| Compound | Case | Theory | Remark | Result |
|---|---|---|---|---|
| near-interfacial V_O defect with one S atom added, a-HfO2 on a-In3GaZn2O8 | 0.1 Å into the a-HfO2 from interface 1 | TASK | one site in one model; the glass itself may hold the carrier; includes a wider rearrangement of the stack; the same calculation in HSE06 missed its lab check | +4/+2 trap level above the valence band edge of amorphous In3GaZn2O8 0.43 eV; +2/0 trap level above the valence band edge of amorphous In3GaZn2O8 0.69 eV |
| tungsten on the indium site near the interface of a-Al2O3 on a-In3GaZn2O8 | 0.3 Å into the a-In3GaZn2O8 from interface 1 | hybrid DFT (HSE06) | one site in one model; one charge is only metastable; the glass itself may hold the carrier; this method missed its lab check | +3/+2 trap level above the valence band edge of amorphous In3GaZn2O8 3.07 eV; +3/+1 trap level above the valence band edge of amorphous In3GaZn2O8 3.01 eV; +2/+1 trap level above the valence band edge of amorphous In3GaZn2O8 2.96 eV |